Simulation summary

Within r2SCAN, Y5Zn2Ga [I4/mcm] is found to have a site-projected magnetic moment of Ga of 0.04 μB.

Within r2SCAN, PdTa3S6 [P6_3/mcm] is found to have a site-projected magnetic moment of Pd of 0.31 μB and a site-projected magnetic moment of S of 0.03 μB.

Cs2Cu3CoF10 [P-1] was studied in r2SCAN+U, where its site-projected magnetic moment of Co equals -2.60 μB.

Within r2SCAN+U, Ba2GdUO6 [C2/m] is found to have a site-projected magnetic moment of Gd of 6.84 μB and a site-projected magnetic moment of U of 0.90 μB.

Within r2SCAN, FeNiIr6 [P4/mmm] is found to have a site-projected magnetic moment of Ni of 0.89 μB.

Within r2SCAN, CsK4Cu3F12 [Im-3] is found to have a site-projected magnetic moment of Cu of 0.51 μB and a site-projected magnetic moment of F of 0.04 μB.

Within r2SCAN+rVV10, KCdUTe3 [P2_1/m] is found to have a site-projected magnetic moment of U of 2.81 μB.

Within r2SCAN+rVV10, Tl2Cu3(AsF6)F6 [R-3m] is found to have a site-projected magnetic moment of Cu of 0.54 μB.

Within r2SCAN+U, olivine MnPO4 is found to have a site-projected magnetic moment of Mn of 3.31 μB.

Within r2SCAN+U, Fe6OF11 [Amm2] is found to have a site-projected magnetic moment of O of 0.28 μB.

Ni7PdPt4 [P-1] was studied in r2SCAN, where its site-projected magnetic moment of Pd equals 0.28 μB.

Within r2SCAN+U+rVV10, CsZn2MnI8 [R-3] is found to have a site-projected magnetic moment of Mn of 4.56 μB.

C4H10Cl2N2NiO2 [P21/c] was studied in r2SCAN+rVV10, where its site-projected magnetic moment of Ni equals 1.65 μB and its site-projected magnetic moment of Cl equals 0.05 μB.

Within r2SCAN, Na2FeGeS4 [I-4] is found to have a site-projected magnetic moment of Fe of 3.30 μB and a site-projected magnetic moment of S of 0.06 μB.

Within r2SCAN, V2Rh3Pt3 [Pmmm] is found to have a site-projected magnetic moment of V of 1.17 μB.

Within r2SCAN+U, Na2PbUBr8 [P2/m] is found to have a site-projected magnetic moment of U of 1.97 μB.

Within r2SCAN, MnIr4Ga3 [I4/mmm] is found to have a site-projected magnetic moment of Mn of 3.86 μB and a site-projected magnetic moment of Ir of 0.17 μB.

Within r2SCAN, GdMgPt [P-62m] is found to have a site-projected magnetic moment of Gd of 7.17 μB.

Within r2SCAN, SrRh2Sb2 [I4/mmm] is found to have a site-projected magnetic moment of Rh of 0.39 μB.

VCr2Mn3 [P4/mmm] was studied in r2SCAN, where its site-projected magnetic moment of V equals -2.07 μB and its site-projected magnetic moment of Cr equals -2.93 μB.

CsBiFeCl6 [C2] was studied in r2SCAN+U+rVV10, where its site-projected magnetic moment of Fe equals 3.63 μB.

Within r2SCAN, Co2Ni5Pt5 [C2/m] is found to have a site-projected magnetic moment of Co of 2.18 μB.

Within r2SCAN, Rb2Sr2NpO6 [C2/m] is found to have a site-projected magnetic moment of Np of 1.03 μB.

FePd8Ga2 [C2/m] was studied in r2SCAN, where its site-projected magnetic moment of Fe equals 3.51 μB.